Task: estimate the HSE06 result for the (010) surface of AgCu3Au4Sn4 in C2/m (13.1 Å film) (remark: doubtful: the k-mesh, or the interpolation on it, may be too coarse).
Answer: density of states within about 0.2 eV of the Fermi energy 0.370 states/eV per atom

Q: What does PBEsol give for the (100) surface of Nb2Rh5Pt5 in C2/m (15.6 Å film)?
A: The density of states within about 0.2 eV of the Fermi energy is 1.035 states/eV per atom.

Q: What does vdW-DF-C09 give for the (010) surface of La6C2N in C2/m (7.3 Å film)?
A: The density of states within about 0.2 eV of the Fermi energy is 0.741 states/eV per atom.

Q: What does PBEsol give for the (111) surface of L12 AgCu3 (8.6 Å film)?
A: The density of states within about 0.2 eV of the Fermi energy is 0.268 states/eV per atom.

Q: What does HSE06 give for BaLaZn2Si2 in P-3m1?
A: The density of states within about 0.2 eV of the Fermi energy is 0.461 states/eV per atom.

Task: estimate the HSE06 result for a (110) slab of SrFeN2 (about 9 Å thick (on the ordered crystal's own axes), with P for the outermost N).
Answer: density of states within about 0.2 eV of the Fermi energy 0.278 states/eV per atom

Task: estimate the HSE06 result for the (110) surface of Pd4Cu in I4/mmm (5.8 Å film) (remark: doubtful).
Answer: density of states within about 0.2 eV of the Fermi energy 0.635 states/eV per atom

Task: estimate the r²SCAN+SOC result for the (100) surface of ScRu2Ga2 in P4/mbm (14.1 Å film).
Answer: density of states within about 0.2 eV of the Fermi energy 0.446 states/eV per atom

Task: estimate the HSE06 result for the (100) surface of HfZr2Ga2 in P4/mbm (7.2 Å film).
Answer: density of states within about 0.2 eV of the Fermi energy 0.917 states/eV per atom

Task: estimate the vdW-DF2 result for the (100) surface of PdAg5 in Cmmm (8.1 Å film).
Answer: density of states within about 0.2 eV of the Fermi energy 0.272 states/eV per atom

Task: estimate the PBEsol result for the (100) surface of TiPd3 in I4/mmm (7.7 Å film).
Answer: density of states within about 0.2 eV of the Fermi energy 0.624 states/eV per atom

Q: What does r²SCAN+SOC give for the (10-10) surface of Sr3RhIn3Sn2 in P-62m (6.7 Å film)?
A: The density of states within about 0.2 eV of the Fermi energy is 1.055 states/eV per atom.

Task: estimate the HSE06 result for the (11-20) surface of Fe2Co3Pd3 in P3m1 (4.0 Å film).
Answer: density of states within about 0.2 eV of the Fermi energy 0.281 states/eV per atom, spin polarization P close to the Fermi level -11.23 % and largest single-site spin moment (m_max) 3.384 μB

Q: What does HSE06 give for a (010) film of Co2Pt2NiAl (about 7 Å thick (on the ordered crystal's own axes))?
A: The density of states within about 0.2 eV of the Fermi energy is 0.262 states/eV per atom, the spin polarization P close to the Fermi level is 5.94 % and the largest single-site spin moment (m_max) is 2.266 μB.

Task: estimate the HSE06 result for the (100) surface of La2NiAl4Ge2 in I4/mmm (8.5 Å film).
Answer: density of states within about 0.2 eV of the Fermi energy 0.393 states/eV per atom

Task: estimate the LDA result for FePdNi in I4mm.
Answer: density of states within about 0.2 eV of the Fermi energy 0.792 states/eV per atom, average band velocity magnitude at E_F 3.883 10⁵ m/s, spin polarization P close to the Fermi level -54.57 % and largest single-site spin moment (m_max) 2.724 μB